Simulation summary

Compound; Symmetry; System; Method; Calculated direct gap Eg,dir [eV]
CdZnTe2; P-4m2; -0.5% uniaxial strain along [100]; HSE06@PBE; 1.677